Calculated properties

* hexagonal TaB2, at 300 kelvin: r²SCAN median free path (heat carriers) 86 nm, median speed (heat carriers) 2.6 km/s, median lifetime (heat carriers) 38 ps
* tetragonal Mg2Cd3TeS4 (I-4m2), free holes: r2SCAN + SOC Seebeck coefficient at 600 K (doping 1e+18 per cm³) 687 μV/K, Seebeck coefficient at 600 K (doping 1e+19 per cm³) 489 μV/K, Seebeck coefficient at 600 K (doping 1e+20 per cm³) 293 μV/K, Seebeck coefficient at 600 K (doping 1e+21 per cm³) 95 μV/K
* monoclinic BiSc3S6 (P2_1/m), at 300 kelvin: r²SCAN lattice thermal conductivity (a) 0.98 W/(m K), lattice thermal conductivity (b) 2.5 W/(m K), lattice thermal conductivity (c) 1.4 W/(m K)
* V2GeC MAX phase: r²SCAN highest mode slope 3.1 cm-1/GPa, highest mode Gruneisen parameter 0.91, least Gruneisen parameter of modes from 50 cm-1 0.88, bulk modulus 196 GPa; vs lab value: bulk modulus = 165 GPa (MAX phase)